According to r2SCAN, hexagonal AlF<sub>3</sub> (aluminum fluoride) (P6<sub>3</sub>22, hexagonal) has a crystallographic density D<sub>x</sub> of 3.59 g/cm^3 and an E<sub>coh</sub> of 5.38 eV per atom. When AlF3 (R-3c) is measured, the density is 3.07 g/cm³ (288 to 298 K) and the cohesive energy is 2067.5 kJ/mol (298 K, enthalpy of atomisation at 298.15 K). At the r2SCAN level, orthorhombic Y-Pt compound YPt (Cmcm, orthorhombic) shows a crystallographic density D<sub>x</sub> of 10.65 g/cm^3, a decomposition energy ΔE<sub>d</sub> (compound minus competing phases) of 10 meV atom⁻¹, an E<sub>coh</sub> of 6.24 eV per atom and a DOS at the Fermi level of 0.68 per eV per atom. At the r2SCAN+U level, orthorhombic MgMn<sub>2</sub>MoO<sub>6</sub> (magnesium manganese molybdenum oxide) (Pna2<sub>1</sub>, orthorhombic) shows a crystallographic density D<sub>x</sub> of 4.67 g/cm^3 and a decomposition energy ΔE<sub>d</sub> (compound minus competing phases) of 60 meV atom⁻¹. According to r2SCAN, triclinic In<sub>4</sub>C (indium carbide) (P-1, triclinic) has a crystallographic density D<sub>x</sub> of 6.73 g/cm^3, an E<sub>coh</sub> of 3.43 eV per atom and a DOS at the Fermi level of 0.36 per eV per atom. According to r2SCAN, monoclinic Gd<sub>2</sub>MoO<sub>5</sub> (gadolinium molybdenum oxide) (C2/m, monoclinic) has a crystallographic density D<sub>x</sub> of 7.46 g/cm^3 and a decomposition energy ΔE<sub>d</sub> (compound minus competing phases) of 25 meV atom⁻¹. According to r2SCAN, HfFeCu2 (P1) has a crystallographic density D<sub>x</sub> of 10.89 g/cm^3, a decomposition energy ΔE<sub>d</sub> (compound minus competing phases) of 22 meV atom⁻¹, an E<sub>coh</sub> of 4.87 eV per atom and a DOS at the Fermi level of 0.53 per eV per atom. According to r2SCAN+rVV10, monoclinic TcCCl<sub>7</sub> (P2<sub>1</sub>/c, monoclinic) has a crystallographic density D<sub>x</sub> of 2.77 g/cm^3, a decomposition energy ΔE<sub>d</sub> (compound minus competing phases) of 8 meV atom⁻¹ and an E<sub>coh</sub> of 3.32 eV per atom. At the r2SCAN level, Co9B (Cmcm) shows a crystallographic density D<sub>x</sub> of 8.67 g/cm^3, a decomposition energy ΔE<sub>d</sub> (compound minus competing phases) of 42 meV atom⁻¹, an E<sub>coh</sub> of 4.90 eV per atom and a DOS at the Fermi level of 0.79 per eV per atom. At the r2SCAN level, trigonal ScCr<sub>6</sub>IrTe<sub>12</sub> (scandium chromium iridium telluride) (P-31m, trigonal) shows a crystallographic density D<sub>x</sub> of 6.73 g/cm^3, a decomposition energy ΔE<sub>d</sub> (compound minus competing phases) of 49 meV atom⁻¹, an E<sub>coh</sub> of 3.48 eV per atom and a DOS at the Fermi level of 0.36 per eV per atom. At the r2SCAN level, orthorhombic CaPdAs (calcium palladium arsenide) (Pnma, orthorhombic) shows a crystallographic density D<sub>x</sub> of 6.22 g/cm^3, a decomposition energy ΔE<sub>d</sub> (compound minus competing phases) of 13 meV atom⁻¹, an E<sub>coh</sub> of 4.06 eV per atom and a DOS at the Fermi level of 0.47 per eV per atom. According to r2SCAN+rVV10, GaS2 (P21) has a crystallographic density D<sub>x</sub> of 3.10 g/cm^3, a decomposition energy ΔE<sub>d</sub> (compound minus competing phases) of 142 meV atom⁻¹ and an E<sub>coh</sub> of 3.60 eV per atom. At the r2SCAN level, BaGeO2(SO4) (P-1) shows a crystallographic density D<sub>x</sub> of 4.28 g/cm^3, a decomposition energy ΔE<sub>d</sub> (compound minus competing phases) of 62 meV atom⁻¹ and an E<sub>coh</sub> of 5.06 eV per atom. At the r2SCAN+U+rVV10 level, monoclinic NiMo<sub>2</sub>Cl<sub>8</sub> (nickel molybdenum chloride) (C2/m, monoclinic) shows a crystallographic density D<sub>x</sub> of 3.51 g/cm^3 and a decomposition energy ΔE<sub>d</sub> (compound minus competing phases) of 102 meV atom⁻¹. At the r2SCAN+rVV10 level, trigonal AgSb<sub>3</sub>Te<sub>2</sub> (P-3m1, trigonal) shows a crystallographic density D<sub>x</sub> of 7.20 g/cm^3, a decomposition energy ΔE<sub>d</sub> (compound minus competing phases) of 48 meV atom⁻¹, an E<sub>coh</sub> of 2.79 eV per atom and a DOS at the Fermi level of 0.30 per eV per atom. At the r2SCAN level, orthorhombic CuAuCdO (copper gold cadmium oxide) (Pbcm, orthorhombic) shows a crystallographic density D<sub>x</sub> of 11.60 g/cm^3, a decomposition energy ΔE<sub>d</sub> (compound minus competing phases) of 35 meV atom⁻¹, an E<sub>coh</sub> of 3.43 eV per atom and a DOS at the Fermi level of 0.16 per eV per atom. At the r2SCAN+U level, tetragonal NiRh<sub>2</sub>O<sub>4</sub> (nickel rhodium oxide) (I4<sub>1</sub>md, tetragonal) shows a crystallographic density D<sub>x</sub> of 7.08 g/cm^3 and a decomposition energy ΔE<sub>d</sub> (compound minus competing phases) of 50 meV atom⁻¹. At the r2SCAN level, Hf4PtSi5 (P42/nmc) shows a crystallographic density D<sub>x</sub> of 10.44 g/cm^3, a decomposition energy ΔE<sub>d</sub> (compound minus competing phases) of 177 meV atom⁻¹, an E<sub>coh</sub> of 6.13 eV per atom and a DOS at the Fermi level of 0.63 per eV per atom. At the r2SCAN+U level, rhombohedral NaMoO<sub>2</sub> (sodium molybdenum oxide) (R-3m, rhombohedral) shows a crystallographic density D<sub>x</sub> of 5.35 g/cm^3 and a decomposition energy ΔE<sub>d</sub> (compound minus competing phases) of -82 meV atom⁻¹. At the r2SCAN level, orthorhombic Bi<sub>2</sub>Ba<sub>2</sub>OSe<sub>4</sub> (Pnma, orthorhombic) shows a crystallographic density D<sub>x</sub> of 6.12 g/cm^3, a decomposition energy ΔE<sub>d</sub> (compound minus competing phases) of 23 meV atom⁻¹ and an E<sub>coh</sub> of 3.89 eV per atom. According to r2SCAN+rVV10, monoclinic IrP<sub>2</sub>O<sub>5</sub> (C2/c, monoclinic) has a crystallographic density D<sub>x</sub> of 6.05 g/cm^3, a decomposition energy ΔE<sub>d</sub> (compound minus competing phases) of 95 meV atom⁻¹ and an E<sub>coh</sub> of 5.41 eV per atom. According to r2SCAN, trigonal CuInO (copper indium oxide) (P3, trigonal) has a crystallographic density D<sub>x</sub> of 7.80 g/cm^3. According to r2SCAN, cubic Pa-Ni-Ag compound PaNiAg<sub>4</sub> (F-43m, cubic) has a crystallographic density D<sub>x</sub> of 10.87 g/cm^3, a decomposition energy ΔE<sub>d</sub> (compound minus competing phases) of 377 meV atom⁻¹, an E<sub>coh</sub> of 3.48 eV per atom and a DOS at the Fermi level of 0.82 per eV per atom. According to r2SCAN+U+rVV10, cubic perovskite TlMnCl3 (Pm-3m) has a crystallographic density D<sub>x</sub> of 4.89 g/cm^3 and a decomposition energy ΔE<sub>d</sub> (compound minus competing phases) of 16 meV atom⁻¹. Measurements on TlMnCl3 (phase not stated) find a density of 4.856 g/cm³ (298 K, from lattice constants). At the r2SCAN level, orthorhombic In<sub>2</sub>CuGe<sub>2</sub>N<sub>5</sub> (Cmc2<sub>1</sub>, orthorhombic) shows a crystallographic density D<sub>x</sub> of 6.59 g/cm^3, a decomposition energy ΔE<sub>d</sub> (compound minus competing phases) of 70 meV atom⁻¹, an E<sub>coh</sub> of 4.09 eV per atom and a DOS at the Fermi level of 0.05 per eV per atom. At the r2SCAN level, cubic Cs-Mg-Sn compound Cs<sub>6</sub>MgSn<sub>8</sub> (Pa-3, cubic) shows a crystallographic density D<sub>x</sub> of 3.75 g/cm^3, a decomposition energy ΔE<sub>d</sub> (compound minus competing phases) of -1 meV atom⁻¹ and an E<sub>coh</sub> of 2.48 eV per atom. According to r2SCAN+rVV10, Al2MoTe4 (C2/m) has a crystallographic density D<sub>x</sub> of 4.93 g/cm^3, a decomposition energy ΔE<sub>d</sub> (compound minus competing phases) of 67 meV atom⁻¹, an E<sub>coh</sub> of 3.74 eV per atom and a DOS at the Fermi level of 0.21 per eV per atom. According to r2SCAN, rhombohedral SrSnN<sub>2</sub> (strontium tin nitride) (R-3m, rhombohedral) has a crystallographic density D<sub>x</sub> of 6.74 g/cm^3, a decomposition energy ΔE<sub>d</sub> (compound minus competing phases) of 83 meV atom⁻¹ and an E<sub>coh</sub> of 4.07 eV per atom. According to r2SCAN, orthorhombic Tl<sub>2</sub>Au<sub>4</sub>Se<sub>3</sub> (thallium gold selenide) (Pmmn, orthorhombic) has a crystallographic density D<sub>x</sub> of 10.11 g/cm^3, a decomposition energy ΔE<sub>d</sub> (compound minus competing phases) of -11 meV atom⁻¹ and an E<sub>coh</sub> of 3.10 eV per atom. According to r2SCAN, tetragonal In<sub>2</sub>MgSiN<sub>4</sub> (I-4, tetragonal) has a crystallographic density D<sub>x</sub> of 5.46 g/cm^3, a decomposition energy ΔE<sub>d</sub> (compound minus competing phases) of 58 meV atom⁻¹ and an E<sub>coh</sub> of 4.47 eV per atom. According to r2SCAN+rVV10, cubic CuCsTeS<sub>3</sub> (P2<sub>1</sub>3, cubic) has a crystallographic density D<sub>x</sub> of 3.81 g/cm^3, a decomposition energy ΔE<sub>d</sub> (compound minus competing phases) of 53 meV atom⁻¹ and an E<sub>coh</sub> of 3.28 eV per atom. At the r2SCAN level, hexagonal CrFeP (chromium iron phosphide) (P-62m, hexagonal) shows a crystallographic density D<sub>x</sub> of 6.66 g/cm^3, a decomposition energy ΔE<sub>d</sub> (compound minus competing phases) of 53 meV atom⁻¹, an E<sub>coh</sub> of 4.30 eV per atom and a DOS at the Fermi level of 0.36 per eV per atom. According to r2SCAN, rhombohedral SrZrO<sub>3</sub> (strontium zirconium oxide) (R-3, rhombohedral) has a crystallographic density D<sub>x</sub> of 5.03 g/cm^3, a decomposition energy ΔE<sub>d</sub> (compound minus competing phases) of 69 meV atom⁻¹ and an E<sub>coh</sub> of 6.72 eV per atom. Experiment gives SrZrO3 (Pnma) a density of 5.48 g/cm³.